First-principles data

Lu$_2$NAs in P3m1 by SevenNet-l3i5 (machine-learned potential) (remark: doubtful: it relaxed to a cell whose proportions differ from the given one's by over 8%) → elastic tensor component C$_{11}$ 79.89 GPa, elastic tensor component C$_{12}$ 52.52 GPa, elastic tensor component C$_{13}$ 74.48 GPa, elastic tensor component C$_{33}$ 153.0 GPa, elastic tensor component C$_{44}$ -7.55 GPa
Pt-Au compound Pt$_7$Au in Fm$\bar{3}$m by GFN1-xTB (tight binding) → elastic tensor component C$_{11}$ 184.5 GPa, elastic tensor component C$_{12}$ 189.3 GPa, elastic tensor component C$_{44}$ -13.60 GPa
NaBrF in I4/mmm by LDA (remark: doubtful: the cell is unstable against strain in DFT) → elastic tensor component C$_{11}$ 77.48 GPa, elastic tensor component C$_{12}$ 3.52 GPa, elastic tensor component C$_{13}$ 14.87 GPa, elastic tensor component C$_{33}$ 108.1 GPa, elastic tensor component C$_{44}$ -12.44 GPa
β-titanium by r2SCAN (remark: doubtful: the cell is unstable against strain in DFT) → elastic tensor component C$_{11}$ 86.71 GPa, elastic tensor component C$_{12}$ 123.2 GPa, elastic tensor component C$_{44}$ 43.12 GPa
Zn$_2$PI in R$\bar{3}$m by MACE-MPA-0 (machine-learned potential) → elastic tensor component C$_{11}$ 84.57 GPa, elastic tensor component C$_{12}$ 41.23 GPa, elastic tensor component C$_{13}$ 22.92 GPa, elastic tensor component C$_{33}$ 81.16 GPa, elastic tensor component C$_{44}$ -2.44 GPa
CuGaSn in I4mm by PET-OMat-S (machine-learned potential) → elastic tensor component C$_{11}$ 76.21 GPa, elastic tensor component C$_{12}$ 51.32 GPa, elastic tensor component C$_{13}$ 46.86 GPa, elastic tensor component C$_{33}$ 74.34 GPa, elastic tensor component C$_{44}$ -38.17 GPa
scandium aluminum nitride ScAl$_5$N$_6$ in P3m1 by MACE-MPA-0 (machine-learned potential) → elastic tensor component C$_{11}$ 341.8 GPa, elastic tensor component C$_{12}$ 125.0 GPa, elastic tensor component C$_{13}$ 88.09 GPa, elastic tensor component C$_{33}$ 348.3 GPa, elastic tensor component C$_{44}$ -9.02 GPa
K2InAs in P63/mmc by PET-MAD-S 1.6 (machine-learned potential) → elastic tensor component C$_{11}$ -2.26 GPa, elastic tensor component C$_{12}$ 50.91 GPa, elastic tensor component C$_{13}$ 5.55 GPa, elastic tensor component C$_{33}$ 37.99 GPa, elastic tensor component C$_{44}$ 9.24 GPa
bismuth gallium nitride BiGaN$_2$ in R$\bar{3}$m by MACE-MPA-0 (machine-learned potential) → elastic tensor component C$_{11}$ 127.6 GPa, elastic tensor component C$_{12}$ 169.0 GPa, elastic tensor component C$_{13}$ 97.36 GPa, elastic tensor component C$_{33}$ 299.3 GPa, elastic tensor component C$_{44}$ 54.27 GPa
Pt-Ta-Ru compound PtTaRu$_2$ in Fm$\bar{3}$m, with the lattice vectors of TiTaRu$_2$ by PET-OMAD-S (machine-learned potential) → elastic tensor component C$_{11}$ 213.1 GPa, elastic tensor component C$_{12}$ 311.5 GPa, elastic tensor component C$_{44}$ 131.4 GPa
magnesium zinc bismuth sulfide MgZn$_3$Bi$_2$S in P4/mmm by PET-MAD-S 1.6 (machine-learned potential) → elastic tensor component C$_{11}$ 88.92 GPa, elastic tensor component C$_{12}$ 23.35 GPa, elastic tensor component C$_{13}$ 16.10 GPa, elastic tensor component C$_{33}$ 118.7 GPa, elastic tensor component C$_{44}$ 15.27 GPa
Pt in Fm-3m by PBEsol (remark: doubtful) → elastic tensor component C$_{11}$ 349.6 GPa [measured: C11 = 346 GPa (single crystal)]
iridium nickel silicide IrNiSi in F$\bar{4}$3m by LDA (remark: doubtful: the cell is unstable against strain in DFT) → elastic tensor component C$_{11}$ 236.3 GPa, elastic tensor component C$_{12}$ 231.9 GPa, elastic tensor component C$_{44}$ -36.40 GPa
Al-Cu compound AlCu in Pm$\bar{3}$m by PBEsol (remark: doubtful: the cell is unstable against strain in DFT) → elastic tensor component C$_{11}$ 116.4 GPa, elastic tensor component C$_{12}$ 137.9 GPa, elastic tensor component C$_{44}$ 53.91 GPa
WGeO$_4$ in I$\bar{4}$m2 by PET-OMAD-S (machine-learned potential) → elastic tensor component C$_{11}$ 359.3 GPa, elastic tensor component C$_{12}$ 81.93 GPa, elastic tensor component C$_{13}$ 76.38 GPa, elastic tensor component C$_{33}$ 100.1 GPa, elastic tensor component C$_{44}$ -256.0 GPa
ZnPbSeTe in P3m1 by r2SCAN (remark: doubtful: the cell is unstable against strain in DFT) → elastic tensor component C$_{11}$ 64.97 GPa, elastic tensor component C$_{12}$ 23.81 GPa, elastic tensor component C$_{13}$ 12.02 GPa, elastic tensor component C$_{33}$ 32.38 GPa, elastic tensor component C$_{44}$ -10.98 GPa